[MACE-MPA-0 (machine-learned potential)] Hf3ZrAl12 (space group #38): formation energy from the elements = -0.4 eV atom⁻¹
[DFT (r2SCAN)] SnGe7 (space group #160), germanium-site antimony (site 6 of 7), 1-in-28 replacement (remark: doubtful): electronic DOS in a window of about ±0.4 eV centered on the Fermi energy = 0.115 states/eV per atom